Computed values

free-standing HfO2 slab (parent phase: monoclinic P21/c, orientation: (-101), cation layers: 8), clean slab with optimized in-plane lattice vectors, areas as cleaved by r2SCAN+rVV10 (remark: not checked against measurements) → separation of cation layers 1 and 2 (layer 1 outermost, mean of the two faces) 1.786 angstrom, separation of cation layers 2 and 3 (layer 1 outermost, mean of the two faces) 1.960 angstrom, separation of cation layers 3 and 4 (layer 1 outermost, mean of the two faces) 1.988 angstrom, separation of cation layers 4 and 5 (layer 1 outermost, mean of the two faces) 1.946 angstrom
(111)-cut slab of cubic ZrO2 (P-43m) with 5 cationic layers and vacuum on both sides, 2 O replaced by NH on each surface per 45 Å² cell by r2SCAN+rVV10 (remark: not checked against measurements; the film left that phase as it relaxed, and what it became depends on the search) → separation of cation layers 1 and 2 (layer 1 outermost, mean of the two faces) 2.928 angstrom, separation of cation layers 2 and 3 (layer 1 outermost, mean of the two faces) 2.964 angstrom
free-standing (111) slab of polar orthorhombic (Pca21) Hf0.5Zr0.5O2 with 3 cation layers, polar axis along c, alternating Hf and Zr planes, 1 OH⁻ adsorbed on the positive surface and 1 H⁺ on the negative surface per 45 Å² cell by r2SCAN+rVV10 (remark: not checked against measurements) → cation-plane spacing d(1–2), numbered inwards from the face at the positive end of the polarisation 2.966 angstrom, cation-plane spacing d(2–3), numbered inwards from the face at the positive end of the polarisation 2.933 angstrom